compound; case; theory; remark; result
amorphous SiO2 with 4.1 F per nm²; etch step (*O)2SiF2 + COF2(g) → (*O)SiF3 + *OCOF (COF2 breaking the Si-O back bond), at the Si that starts bonded to F at 1.56, F at 1.58, O at 1.60 and O at 1.61 Å, whose 1.61 Å bond breaks, 1.45 nm² cell; HSE06-D3(BJ)//r²SCAN+rVV10 with a CCSD(T) cluster correction; "r2SCAN+rVV10 missed its lab check on barriers; one patch of a glass that a learned potential made; one site of one small amorphous model; the surface is metastable, as it has a lower form"; "energy barrier from the adsorbed reactants to the transition state 2.04 eV; transition-state energy minus the sum of the isolated reactant energies 1.74 eV; activation energy of the reverse reaction 1.89 eV; Ea,overall (largest value of later-state energy minus earlier-state energy) 2.04 eV"
silicon (100)-(2×1) with a single hydrogen on each dimer atom; "etch step (*Ge)2(*GeH)SiH + HCl(g) → (*Ge)(*GeH)SiHCl + *GeH (HCl breaking the Si-Ge back bond; Ge in place of three of the site's Si neighbours), 1.18 nm² surface cell"; rev-vdW-DF2//r²SCAN+rVV10; "r2SCAN+rVV10 missed its lab check on barriers; a lower path may exist; other bonds change too"; "intrinsic activation energy (relative to the adsorbed reactant) 1.21 eV; relative energy of the transition state, with the separated reactants as zero 1.05 eV; overall barrier height, max(Ej − Ei) for state j after state i 1.21 eV"
Si₀.₅Ge₀.₅(100) (2×1) reconstruction with one Cl on each atom of the dimers; "etch step (*Si)SiCl3 + HCl(g) → *SiH + SiCl4(g) (HCl breaking the last Si-Si back bond; once the site has reacted with 2 HCl), 1.22 nm² surface cell"; HSE06-D3(BJ)//r²SCAN+rVV10 with a ωB97M-V cluster correction; "r2SCAN+rVV10 missed its lab check on barriers; a higher saddle may lie on the way; a lower path may exist; includes the strain of a crowded layer; one random arrangement of the alloy"; "intrinsic activation energy (relative to the adsorbed reactant) 2.18 eV; relative energy of the transition state, with the separated reactants as zero 2.01 eV; barrier for the reverse step, starting from the adsorbed products 3.95 eV; overall activation barrier including product desorption (maximum energy increase from any state to a subsequent one) 2.18 eV"
β-Si₃N₄(0001) with mixed OH/NH termination (6.0 and 6.0 groups per nm², respectively); "reaction C4H12NOSi* + H* → C4H13NOSi at a full inhibitor layer of bis(dimethylamino)dimethylsilane (bound by SiMe2(NMe2)2 + H* → SiC4H12N* + C2H7N; 2.0 per nm²), 1.50 nm² supercell"; r²SCAN+rVV10; "this method missed its lab check on layers' densities and losses; the products lie above the transition state; the slab has a lower form"; activation barrier 2.65 eV